First-principles data

With transition-state theory on ωB97M-V//r²SCAN+rVV10, we obtain for the reaction O-H* + Ru(tmm)(CO)3 → O-Ru(CO)3(tmm·H)* (Ru(tmm)(CO)3 = tricarbonyl(trimethylenemethane)ruthenium) at a full inhibitor layer of pivalic acid (bound by tBuCOOH + OH* → C5H9O2* + H2O; 0.7 per nm²) on methyl-functionalized amorphous SiO₂ (model of SiOCH) with 2.8 Si-CH₃/nm² and 1.4 OH/nm² (1.45 nm² cell, gas at 10 Pa) (remark: not checked against measurements; one patch of a glass that a learned potential made; the slab may have a lower form; with estimated vibrations) an activation energy of the reaction from the adsorbed state, from the local Arrhenius slope at 250 °C of 1.63 eV, a log k (base 10, k in s⁻¹) for the surface reaction from the adsorbed state at 250 °C of -2.6, a log10(k_rev/s⁻¹) at 250 °C of 1.1 and a log₁₀ of the forward reaction rate per surface site (s⁻¹) at 250 °C, back reaction ignored of -11.5.
Calculations on the reaction [C5H7O2]* + Mo(MeCp)(CO)2(NO) → [C5H7O2]Mo(MeCp)(CO)(NO)* + CO (Mo(MeCp)(CO)2(NO) = dicarbonyl(methylcyclopentadienyl)(nitrosyl)molybdenum) at a full inhibitor layer of acetylacetone (enol) (bound by Hacac + OH* → C5H7O2* + H2O; 3.6 per nm²) on amorphous Al₂O₃ with 7.2 OH/nm² (1.11 nm² cell, gas at 10 Pa) with transition-state theory on rev-vdW-DF2//r²SCAN+rVV10 (remark: not checked against measurements; an unconfirmed saddle; one patch of a glass that a learned potential made; the slab has a lower form; with estimated vibrations) yield an activation energy of the reaction from the adsorbed state, from the local Arrhenius slope at 250 °C of 1.64 eV, a log k (base 10, k in s⁻¹) for the surface reaction from the adsorbed state at 250 °C of -4.5, a log10(k_rev/s⁻¹) at 250 °C of 8.8 and a decadic logarithm of the reaction probability per incident molecule at 250 °C of -18.2.